PBE run on Al2Ni2Co (Imm2) finished: mean density of states in a window of roughly ±0.2 eV centred on EF = 0.954 states/eV per atom
SevenNet-0+D3(BJ) (machine-learned potential) run on Sc2InN3 (I4/mmm), neutral N vacancy (next to 1 In and 5 Sc), 30-atom cell, from the pure elements finished: E_f = 4.07 eV